Ag3Pd2Mg4 (space group P-3m1) / MACE-MPA-0 (machine-learned potential) / bulk modulus: 70 GPa
cubic SnBaO3, Cu_Sn, sublattice concentration 1/7 / DFT (r2SCAN) / substitution energy: 6.01 eV
Ag3AsO4 (space group P-43n), Zn substituting for As, 1 in 4 / DFT (r2SCAN) / density of states within about 0.4 eV of the Fermi level: 0.476 states/eV per atom
Pt3Mo7W2 (space group Pm), Ta_W (site 2 of 2), sublattice concentration 1/4 / SevenNet-l3i5 (machine-learned potential) (remark: doubtful: it relaxed to a cell whose proportions differ from the given one's by over 8%) / substitution energy: -0.85 eV
V4GaGeC2 (space group P-6m2), (11-20) surface, 4.4 Å film / r2SCAN+D3(BJ) / density of states within about 0.2 eV of the Fermi level: 0.362 states/eV per atom
SnAu3Sb2 (space group I4/mmm), Bi_Sn, sublattice concentration 1/5 / BEEF-vdW / density of states within about 0.4 eV of the Fermi level: 0.425 states/eV per atom
MoB, thin film exposing the (100) face, t ≈ 8 Å, outermost Mo atoms replaced with Fe / DFT (PBEsol) / mean distance to the nearest neighbour: 2.005 Å / height between the outermost atoms: 6.076 Å / distance from a replaced site to the nearest atom of the rest of the film: 2.050 Å
SrZnGa (space group P63/mmc), (11-20) surface, 9.1 Å film / DFT (r2SCAN) (remark: doubtful) / density of states within about 0.2 eV of the Fermi level: 0.899 states/eV per atom
ordered PbS0.5Se0.25Te0.25 (100) surface (space group C2/m), 21.1 Å thin film / DFT (LDA) / electron affinity: 4.59 eV
NiV2S4 (space group C2/m), (001) surface, 15.6 Å film / HSEsol / work function: 5.42 eV
SbSe2 (space group P-3m1), free-standing 2D crystal, 3-layer-thick film / HSE06+D3(BJ) / density of states within about 0.2 eV of the Fermi level: 0.480 states/eV per atom
Bi2Ba5O2 (space group C2/m) / MACE-MPA-0 (machine-learned potential) / bulk modulus: 26 GPa